First-principles data

Within HSE06 on r2SCAN geometries, an O atom (bonded to 2 Ga and 1 Zn; 2.59 Å from the defect) at an O vacancy (charge 0; the missing O was bonded to 3 Ga and 1 Zn; nearest metals Ga at 1.4 Å, Ga at 1.8 Å, Ga at 2.4 Å, Zn at 2.5 Å and Ga at 3.7 Å) in amorphous In-Ga-Zn-O (In:Ga:Zn = 1:4:1) (remark: such values missed their lab check; a learned potential made the glass) is found to have a ¹⁷O NMR quadrupolar coupling parameter C_Q of 6.08 MHz.
An O atom (bonded to 3 Ga; 3.48 Å from the defect) (the lower in coupling of 2 such) at an O vacancy (charge +2; the missing O was bonded to 3 Ga; nearest metals Ga at 2.2 Å, Ga at 2.6 Å, Ga at 2.9 Å, Ga at 3.1 Å and Ga at 3.1 Å) in amorphous In-Ga mixed oxide with a molar In-to-Ga ratio of 1:5 was studied in HSE06 on r2SCAN geometries (remark: such values missed their lab check; a learned potential made the glass), where its ¹⁷O NMR quadrupolar coupling parameter C_Q equals 5.75 MHz.
An O atom (bonded to 3 In and 1 Ga; 2.66 Å from the defect) at interstitial H (charge -1; as H on metal; nearest metals Ga at 1.6 Å, In at 2.5 Å, In at 2.8 Å, In at 3.0 Å and Ga at 3.2 Å) in amorphous In-Ga mixed oxide with a molar In-to-Ga ratio of 2:1 was studied in LAK on r2SCAN geometries (remark: such values missed their lab check; a learned potential made the glass; usually not the lowest form at this charge), where its ¹⁷O NMR quadrupolar coupling parameter C_Q equals 1.97 MHz.
An O atom (bonded to 1 Ga and 2 Zn; 3.73 Å from the defect) at an O vacancy (charge 0; the missing O was bonded to 2 Ga and 1 Zn; nearest metals Ga at 1.6 Å, Zn at 1.8 Å, Ga at 2.3 Å, Ga at 2.5 Å and Zn at 3.4 Å) in amorphous Ga-Zn mixed oxide with a molar Ga-to-Zn ratio of 2:1 was studied in LAK on r2SCAN geometries (remark: such values missed their lab check; a learned potential made the glass), where its ¹⁷O NMR quadrupolar coupling parameter C_Q equals 3.89 MHz.
Within r²SCAN, an O atom (bonded to 1 In and 2 Ga at 1.82 to 2.10 Å) in amorphous In-Ga-Zn oxide (In:Ga:Zn = 10:1:1) (defect-free, quenched sample 6) (remark: such values missed their lab check; a learned potential made the glass) is found to have a ¹⁷O NMR quadrupolar coupling parameter C_Q of 6.52 MHz and an electric field gradient asymmetry parameter of 0.08.
An O atom (bonded to 2 In, 1 Ga and 1 Zn; 3.28 Å from the defect) at an O vacancy holding two H (charge +2; as one H on metal and a hydroxyl; the missing O was bonded to 1 In, 2 Ga and 1 Zn; nearest metals Ga at 1.8 Å, Ga at 2.3 Å, In at 2.4 Å, Zn at 2.8 Å and Ga at 3.4 Å) in amorphous In-Ga-Zn-O (In:Ga:Zn = 2:3:1) was studied in r²SCAN (remark: such values missed their lab check; a learned potential made the glass), where its ¹⁷O NMR quadrupolar coupling parameter C_Q equals 2.92 MHz and its electric field gradient asymmetry parameter equals 0.32.
Within HSE06 on r2SCAN geometries, an O atom (bonded to 4 In; 3.36 Å from the defect) at an O vacancy (charge +2; the missing O was bonded to 3 In; nearest metals In at 2.3 Å, In at 2.7 Å, In at 2.8 Å, Zn at 2.9 Å and Zn at 3.0 Å) in amorphous In-Zn oxide (In:Zn = 2:1) (remark: such values missed their lab check; a learned potential made the glass; includes a lasting rearrangement of the glass) is found to have a ¹⁷O NMR quadrupolar coupling parameter C_Q of 3.09 MHz.
An O atom (bonded to 4 In; 2.48 Å from the defect) at an O vacancy (charge +2; the missing O was bonded to 4 In; nearest metals In at 2.2 Å, In at 2.4 Å, In at 2.7 Å, In at 2.7 Å and In at 3.3 Å) in amorphous In-Ga mixed oxide with a molar In-to-Ga ratio of 3:1 was studied in LAK on r2SCAN geometries (remark: such values missed their lab check; a learned potential made the glass; includes a lasting rearrangement of the glass), where its ¹⁷O NMR quadrupolar coupling parameter C_Q equals 1.48 MHz.
Within r²SCAN, an O atom (bonded to 2 In, 1 Ga and 1 Zn; 3.16 Å from the defect) at an O vacancy (charge +2; the missing O was bonded to 2 In and 2 Zn; nearest metals Zn at 2.2 Å, In at 2.5 Å, Zn at 2.6 Å, In at 2.7 Å and Zn at 3.6 Å) in amorphous In-Ga-Zn oxide (In:Ga:Zn = 3:1:1) (remark: such values missed their lab check; a learned potential made the glass) is found to have a ¹⁷O NMR quadrupolar coupling parameter C_Q of 2.82 MHz and an electric field gradient asymmetry parameter of 0.64.
Within r²SCAN, an O atom (bonded to 3 Ga; 3.44 Å from the defect) (the lower in coupling of 2 such) at an O vacancy (charge +2; the missing O was bonded to 3 Ga; nearest metals Ga at 2.1 Å, Ga at 2.2 Å, Ga at 3.0 Å, Ga at 3.1 Å and Ga at 3.3 Å) in Ga2O3 (amorphous) (remark: such values missed their lab check; a learned potential made the glass) is found to have a ¹⁷O NMR quadrupolar coupling parameter C_Q of 5.09 MHz and an electric field gradient asymmetry parameter of 0.38.
An O atom (bonded to 4 In; 3.18 Å from the defect) at interstitial H (charge -1; as H on metal; nearest metals In at 1.8 Å, In at 2.7 Å, Zn at 2.9 Å, In at 2.9 Å and Zn at 3.5 Å) in amorphous In-Zn mixed oxide with a molar In-to-Zn ratio of 1:1 was studied in HSE06 on r2SCAN geometries (remark: such values missed their lab check; a learned potential made the glass; the structure isn't a minimum in HSE06; usually not the lowest form at this charge), where its ¹⁷O NMR quadrupolar coupling parameter C_Q equals 2.26 MHz.
An O atom (bonded to 3 In; 3.70 Å from the defect) at an O vacancy (charge 0; the missing O was bonded to 1 In, 2 Ga and 1 Zn; nearest metals Ga at 1.8 Å, In at 1.8 Å, Zn at 2.5 Å, Ga at 2.5 Å and Ga at 3.5 Å) in amorphous In-Ga-Zn oxide (In:Ga:Zn = 3:2:1) was studied in r²SCAN (remark: such values missed their lab check; a learned potential made the glass), where its ¹⁷O NMR quadrupolar coupling parameter C_Q equals -4.49 MHz and its electric field gradient asymmetry parameter equals 0.76.
Within HSE06 on r2SCAN geometries, an O atom (bonded to 1 Ga and 3 Zn; 3.87 Å from the defect) at an O vacancy holding one H (charge +1; as H on metal; the missing O was bonded to 1 Ga and 3 Zn; nearest metals Zn at 1.7 Å, Zn at 2.0 Å, Ga at 2.1 Å, Zn at 2.9 Å and Ga at 3.4 Å) in amorphous Ga-Zn mixed oxide with a molar Ga-to-Zn ratio of 1:1 (remark: such values missed their lab check; a learned potential made the glass) is found to have a ¹⁷O NMR quadrupolar coupling parameter C_Q of -4.28 MHz.
Within r²SCAN, an O atom (bonded to 2 In and 2 Zn at 1.97 to 2.19 Å) in amorphous In-Ga-Zn-O (In:Ga:Zn = 5:1:6) (defect-free, melt-quenched sample 6) (remark: such values missed their lab check; a learned potential made the glass; the sign means little, as η is near 1) is found to have a ¹⁷O NMR quadrupolar coupling parameter C_Q of -2.50 MHz and an electric field gradient asymmetry parameter of 0.94.
Within r²SCAN, an O atom (bonded to 2 Ga and 2 Zn; 3.75 Å from the defect) at interstitial H (charge +1; as a hydroxyl; nearest metals Zn at 2.4 Å, Ga at 2.5 Å, In at 2.7 Å, Zn at 2.8 Å and Zn at 2.9 Å) in amorphous In-Ga-Zn-O (In:Ga:Zn = 1:2:1) (remark: such values missed their lab check; a learned potential made the glass) is found to have a ¹⁷O NMR quadrupolar coupling parameter C_Q of 3.37 MHz and an electric field gradient asymmetry parameter of 0.24.
An O atom (bonded to 1 In and 3 Zn; 2.82 Å from the defect) at an O vacancy holding two H (charge 0; as two H on metals; the missing O was bonded to 4 Zn; nearest metals Zn at 1.8 Å, Zn at 2.1 Å, Zn at 2.4 Å, Zn at 2.8 Å and Ga at 3.4 Å) in amorphous In-Ga-Zn-O (In:Ga:Zn = 1:3:6) was studied in r²SCAN (remark: such values missed their lab check; a learned potential made the glass; the sign means little, as η is near 1), where its ¹⁷O NMR quadrupolar coupling parameter C_Q equals -1.34 MHz and its electric field gradient asymmetry parameter equals 0.92.
Within r²SCAN, an O atom (bonded to 2 Ga and 1 Zn at 1.81 to 1.96 Å) in amorphous Ga-Zn mixed oxide with a molar Ga-to-Zn ratio of 5:1 (defect-free, melt-quenched sample 5) (remark: such values missed their lab check; a learned potential made the glass) is found to have a ¹⁷O NMR quadrupolar coupling parameter C_Q of 4.80 MHz and an electric field gradient asymmetry parameter of 0.76.
An O atom (bonded to 4 In; to 3 In without the defect; 3.23 Å from the defect) at interstitial H (charge -1; as a hydroxyl; nearest metals In at 2.6 Å, In at 3.0 Å, In at 3.0 Å, In at 3.3 Å and In at 3.3 Å) in amorphous In-Zn mixed oxide with a molar In-to-Zn ratio of 5:1 was studied in LAK on r2SCAN geometries (remark: such values missed their lab check; a learned potential made the glass; the structure isn't a minimum in HSE06; it may ionize in a larger cell; metals trap two of the electrons, and in HSE06 such forms are almost never as stable as charge +1; includes a lasting rearrangement of the glass), where its ¹⁷O NMR quadrupolar coupling parameter C_Q equals -3.04 MHz.
Within LAK on r2SCAN geometries, an O atom (bonded to 1 In and 2 Ga; 2.92 Å from the defect) at an O vacancy (charge +2; the missing O was bonded to 2 In and 2 Ga; nearest metals Ga at 2.3 Å, In at 2.4 Å, Ga at 2.4 Å, In at 2.4 Å and Ga at 3.3 Å) in amorphous In-Ga mixed oxide with a molar In-to-Ga ratio of 1:2 (remark: such values missed their lab check; a learned potential made the glass) is found to have a ¹⁷O NMR quadrupolar coupling parameter C_Q of 4.98 MHz.
Within HSE06 on r2SCAN geometries, an O atom (bonded to 5 Zn; to 4 Zn without the defect; 2.53 Å from the defect) at an O vacancy with one H 2.2 Å away (charge -1; as H on metal; the missing O was bonded to 1 In and 3 Zn; the metals nearest to the vacant site are Zn at 1.6 Å, In at 1.9 Å, Zn at 2.1 Å, Zn at 2.2 Å and Zn at 3.2 Å) in amorphous In-Zn oxide (In:Zn = 1:3) (remark: such values missed their lab check; a learned potential made the glass; the structure isn't a minimum in HSE06; it may ionize in a larger cell; metals trap two of the electrons, and in HSE06 such forms are almost never as stable as charge +1) is found to have a ¹⁷O NMR quadrupolar coupling parameter C_Q of 1.57 MHz.
Within r²SCAN, an O atom (bonded to 4 Zn; 3.46 Å from the defect) at interstitial H (charge -1; as a hydroxyl; nearest metals Zn at 2.5 Å, Zn at 2.6 Å, Zn at 2.6 Å, In at 2.7 Å and In at 2.7 Å) in amorphous In-Zn mixed oxide with a molar In-to-Zn ratio of 1:2 (remark: such values missed their lab check; a learned potential made the glass; it may ionize in a larger cell; metals trap two of the electrons, and in HSE06 such forms are almost never as stable as charge +1; includes a lasting rearrangement of the glass) is found to have a ¹⁷O NMR quadrupolar coupling parameter C_Q of 3.21 MHz and an electric field gradient asymmetry parameter of 0.76.
Within HSE06 on r2SCAN geometries, an O atom (bonded to 2 In and 2 Zn at 1.99 to 2.22 Å) in amorphous In-Ga-Zn oxide (In:Ga:Zn = 2:1:3) (defect-free, quenched sample 3) (remark: such values missed their lab check; a learned potential made the glass) is found to have a ¹⁷O NMR quadrupolar coupling parameter C_Q of -3.86 MHz.
Within HSE06 on r2SCAN geometries, an O atom (bonded to 1 Ga and 2 Zn; to 2 Ga and 1 Zn without the defect; 2.31 Å from the defect) at interstitial H (charge -1; as a hydroxyl; nearest metals Ga at 2.4 Å, Zn at 2.4 Å, Zn at 2.5 Å, Zn at 2.6 Å and Zn at 2.7 Å) in amorphous Ga-Zn mixed oxide with a molar Ga-to-Zn ratio of 1:2 (remark: such values missed their lab check; a learned potential made the glass; metals trap two of the electrons, and in HSE06 such forms are almost never as stable as charge +1) is found to have a ¹⁷O NMR quadrupolar coupling parameter C_Q of 5.08 MHz.
Within LAK on r2SCAN geometries, an O atom (bonded to 2 In and 2 Zn; 3.89 Å from the defect) at two interstitial H from a split H2 (charge 0; as one H on metal and a hydroxyl; the metals nearest to either H are Zn at 1.7 Å, In at 2.1 Å, Zn at 2.5 Å, Zn at 2.5 Å and In at 2.7 Å) in InGaZnO4 quenched into the amorphous state at 270 K ps⁻¹ (remark: such values missed their lab check; a learned potential made the glass) is found to have a ¹⁷O NMR quadrupolar coupling parameter C_Q of 3.74 MHz.